Computed values

At the scalar-relativistic LDA level, an isolated pair of neutral H and Hf atoms (lowest electronic state found, relative to the separate atoms) (remark: not checked against measurements; lacks spin-orbit coupling, which matters here) shows an interaction energy (1 Å apart) of 8.065 eV, an interaction energy (1.1 Å apart) of 3.980 eV, an interaction energy (1.2 Å apart) of 1.271 eV, an interaction energy (1.3 Å apart) of -0.525 eV and an interaction energy (1.4 Å apart) of -1.691 eV.
At the LAK on r²SCAN geometries level, an In atom (neighbours O at 2.13, 2.15, 2.15, 2.22, 2.24 and 2.26 Å; nearest metal Zn at 2.97 Å; 4.42 Å from the defect) at interstitial H (charge 0; as H on metal; nearest metals Zn at 1.7 Å, In at 2.3 Å, In at 2.5 Å, In at 3.1 Å and Zn at 3.2 Å) in amorphous In-Ga-Zn oxide (In:Ga:Zn = 5:1:6) (remark: a learned potential made the glass; the structure isn't a minimum in HSE06; the isotropic part lacks core polarization; this form is never the stable one in HSE06) shows an isotropic ¹¹⁵In hyperfine coupling of -35.2 MHz, a principal ¹¹⁵In hyperfine value (smallest in size) of -33.1 MHz, a principal ¹¹⁵In hyperfine value (middle in size) of -35.7 MHz and a principal ¹¹⁵In hyperfine value (largest in size) of -36.9 MHz.
At the LC-ωPBE level, a twofold-coordinated N with a dangling bond (bonded to two Si) near Si₃N₄/Al₀.₂₅Ga₀.₇₅N interfaces on polar Al₀.₂₅Ga₀.₇₅N faces (5.2 Å into the amorphous Si3N4 from interface 1, the metal face, (0001), of Al0.25Ga0.75N against Si3N4, total charge 0, reaction: N• + H2 → N-H + H) (remark: one path at one site in one model; not checked against measurements) shows an energy of the initial state relative to the neutral dangling bond alone and H2 in the gas of 0.43 eV, an energy of the transition state relative to the neutral dangling bond alone and H2 in the gas of 1.15 eV, an energy of the final state relative to the neutral dangling bond alone and H2 in the gas of 0.13 eV and a reaction energy from separated reactants to separated products of -0.06 eV.
At the r²SCAN-D4//ωB97X-D3(BJ) level, dissociative electron ionisation of an isolated NClBr molecule into NBr⁺, atomic chlorine and 2 outgoing electrons (remark: not checked against measurements) shows a thermochemical threshold energy at 0 K of 12.74 eV.